DFT results

DFT-r2SCAN predicts that IrPSe (Pbca, #61) has an elastic constant C11 of 406 GPa, an elastic constant C12 of 76.3 GPa, an elastic constant C13 of 77.5 GPa, an elastic constant C22 of 348 GPa, an elastic constant C23 of 66.2 GPa and an elastic constant C33 of 355 GPa.
DFT-r2SCAN predicts that SrPtGaAl2 (I4mm, #107) has an optical reflectivity R at 450 nm of 53 %, an optical reflectivity R at 550 nm of 65 %, an optical reflectivity R at 633 nm of 67 % and an optical reflectivity R at 650 nm of 68 %.
DFT-r2SCAN gives Ba2Ag4Sn3Ge (P-4m2) a mean atomic volume of 26.1 Å3/atom.
r²SCAN+rVV10 gives Sr2NBr (P63/mmc) a basal-plane hole effective mass of 10 m0.
DFT-r2SCAN gives ZrCuAg2 (Pmm2) a Zr 4d PDOS per atom integrated over occupied states of 3.2, a band center ε_4d − EF of occupied Zr states of -1.85 eV, a Cu 3d PDOS per atom integrated over occupied states of 9.7, a band center ε_3d − EF of occupied Cu states of -3.10 eV, an Ag 4d PDOS per atom integrated over occupied states of 9.8 and a band center ε_4d − EF of occupied Ag states of -5.07 eV.
DFT-r2SCAN predicts that RuZn2Si (P6_3/mmc, #194) has an E_f of -0.27 eV atom⁻¹.
DFT-r2SCAN gives MnCo2InC (P4/mmm) a Mn 3d projected DOS at the Fermi level (states/eV per Mn atom) of 0.49, a Co 3d projected DOS at the Fermi level (states/eV per Co atom) of 0.53, an In 5s projected DOS at the Fermi level (states/eV per In atom) of 0.035, an In 5p projected DOS at the Fermi level (states/eV per In atom) of 0.13 and a C 2p projected DOS at the Fermi level (states/eV per C atom) of 0.089.
DFT-r2SCAN gives MgZr4Ir5 (P4/mmm, #123) a Zr 4d projected DOS at the Fermi level (states/eV per Zr atom) of 0.51 and an Ir 5d projected DOS at the Fermi level (states/eV per Ir atom) of 0.48.